Simulation summary

Calculations on V_O defect in the interface region of a-HfO2 on a-InGa3Zn2O8 (site in the amorphous InGa3Zn2O8 film, 0.7 Å off interface 1, bonds to 1 gallium, 1 hafnium and 1 zinc) with HISS (remark: one site in one model; a metastable level in HSE06; the glass itself may hold the carrier; includes a wider rearrangement of the stack; not converged with the cell's size; the same calculation in HSE06 missed its lab check) yield a transition level above valence band of amorphous InGa3Zn2O8 (+1/0) of 2.91 eV.

Calculations on an O vacancy with added H near the interface of amorphous Al2O3 on amorphous InGa3Zn2O8 (2.6 Å into the amorphous InGa3Zn2O8 from interface 1) with HISS (remark: one site in one model; the glass itself may hold the carrier; the passivant doesn't stay bonded at the defect; includes a wider rearrangement of the stack; the same calculation in HSE06 missed its lab check) yield a transition level above valence band of amorphous InGa3Zn2O8 (+3/+1) of 3.23 eV.